Formula  Symmetry  System  Method  Remark  Result
GdBi (gadolinium bismuthide)  Fm-3m  (001) facet, 15.7-Å-thick slab  SOGGA  -  net magnetic moment μ 3.50 μB/atom
ZnMg3O4  P-43m  Cl_O, 1 of 16 replaced  HSE  -  theoretical width of the largest electronic gap close to EF 4.041 eV; theoretical HOMO-LUMO gap 0.000 eV
TiTa5Nb6  Immm  -  MACE-MPA-0 (machine-learned potential)  -  B0 160 GPa
CaZnF5  C2/c  -  r²SCAN+D4  -  density of electronic states g(E) within roughly 0.4 eV on either side of the Fermi level 0.547 states/eV per atom
Ag2Zr  I4/mmm  -  BEEF-vdW  -  density of electronic states g(E) within roughly 0.4 eV on either side of the Fermi level 0.568 states/eV per atom
La2C2O  C2/c  (010) surface, 6.4 Å film  HSE  -  theoretical energy band gap 0.00 eV
RhAgCuI6  R3  -  HISS+SOC  -  theoretical energy band gap 0.00 eV
CuNi2Co7  P3m1  -  AM05  -  density of electronic states g(E) within roughly 0.4 eV on either side of the Fermi level 0.979 states/eV per atom; DOS spin polarization near EF -62.32 %; largest local magnetic moment (spin contribution) 1.645 Bohr magnetons
SrCaCu2Cl8  I422  -  PET-OMat-S (machine-learned potential)  -  transverse elastic wave velocity in the polycrystal 1.976 km/s; ΘD (elastic) 228.1 K
SnSbAs2  R3m  -  rVV10  doubtful: the average over energy may be far from the value at the Fermi level itself, and can even change the other way  density of electronic states g(E) within roughly 0.4 eV on either side of the Fermi level 0.472 states/eV per atom
Sn2AuPdLa  P2_1/m  -  r²SCAN  -  min. internuclear distance 2.595 Å
cubic GaV4S8  -  (001) facet, 9.5-Å-thick slab  GGA-PBEsol  -  density of electronic states g(E) within roughly 0.2 eV on either side of the Fermi level 0.618 states/eV per atom
Ga2AlSi3P3  Cm  -  GGA-PBEsol  -  directional harmonic mean hole mass ⟨1/mh*⟩⁻¹ 0.285 m₀; Hill shear modulus 53.19 GPa; Hill Young's modulus EH 132.5 GPa; highest Gamma-point phonon wavenumber of the calculated cell 498.5 cm-1; mixing enthalpy with respect to R3m AlSiP and R3m GaSiP 1.479 meV per atom; νH 0.246
Al4W  Cm  Sb_W (11-fold site), 1 of 6 replaced  HSE  -  density of electronic states g(E) within roughly 0.4 eV on either side of the Fermi level 0.214 states/eV per atom
AlCu2Pt  C2/m  (010) facet, 5.5-Å-thick slab  r²SCAN  -  density of electronic states g(E) within roughly 0.2 eV on either side of the Fermi level 0.442 states/eV per atom
CoVAs  Pnma  -  MS0  -  net magnetic moment μ 0.33 μB/atom
CuRuYLa  -  (110)-oriented film, slab thickness of about 7 Å  HSE  -  theoretical energy band gap 0.00 eV
Ag2ZnSnS4 (silver zinc tin sulfide)  I-42m  Cd_Ag, 1 of 8 replaced  vdW-DF2  doubtful  theoretical width of the largest electronic gap close to EF 0.477 eV
VTi2Zr2N5  R3m  S_N (next to 3 V and 3 Zr), 1 of 20 replaced  GGA-PBEsol  doubtful: the cells may be in different spin or electronic states, so their differences needn't come from the stated change  DOS spin polarization near EF 1.29 %; net spin magnetization integrated over the cell 0.415 Bohr magnetons; largest local magnetic moment (spin contribution) 0.508 Bohr magnetons
Ir2TaZr  P4/mmm  Ir_Zr^×, 32 atoms per supercell, pure elements as reference  GGA-PBEsol  -  energy of formation 0.14 eV
Mg3VRh4  P4/mmm  (110) surface, 4.3 Å film  r²SCAN  -  net magnetic moment μ 0.03 μB/atom
Sn3Rh4Sb  Pm  B_i^×, 32 atoms per supercell, pure elements as reference  N12  doubtful: it includes the strain energy of another functional's geometry  energy of formation 0.21 eV
ZrTe3 (zirconium tritelluride)  P2_1/m  Hf_Zr, 1 of 8 replaced  optB86b-vdW  doubtful: it includes the strain energy of another functional's geometry  ΔE_sub 0.37 eV
Al2Hf2Si2C5  R3m  Pb_Al (3-fold site), 1 of 8 replaced  mBEEF  doubtful: it includes the strain energy of another functional's geometry  ΔE_sub 5.68 eV
Pt2BaSb2  C2/m  (110) facet, 19.1-Å-thick slab  HSE  -  E_vac − EF 3.85 eV
RbBrF2  R-3m  -  GGA-PBEsol  -  directional harmonic mean hole mass ⟨1/mh*⟩⁻¹ 2.726 m₀; C11 20.75 GPa; C12 11.39 GPa; C13 12.80 GPa; C33 22.61 GPa
Ni4Co  I4/m  (001) facet, 3.5-Å-thick slab  PET-OMat-S (machine-learned potential)  -  γ_surf 2.40 J/m^2
Al3CuCo2  P4/mmm  (110) facet, 6.0-Å-thick slab  r²SCAN  doubtful  largest local magnetic moment (spin contribution) 1.261 Bohr magnetons
Cd8S5Te3  Cm  -  HSE  -  theoretical width of the largest electronic gap close to EF 0.806 eV; theoretical HOMO-LUMO gap 0.806 eV
Al3Ga2Mg2  C2/m  (100) facet, 14.2-Å-thick slab  HSE  -  density of electronic states g(E) within roughly 0.2 eV on either side of the Fermi level 0.308 states/eV per atom
Fe4VSc  F-43m  -  r²SCAN  doubtful  density of electronic states g(E) within roughly 0.4 eV on either side of the Fermi level 0.740 states/eV per atom; DOS spin polarization near EF -39.05 %; largest local magnetic moment (spin contribution) 2.657 Bohr magnetons
Ga5Sr  P6/mmm  (11-20) facet, 4.6-Å-thick slab  r²SCAN  doubtful  density of electronic states g(E) within roughly 0.2 eV on either side of the Fermi level 0.382 states/eV per atom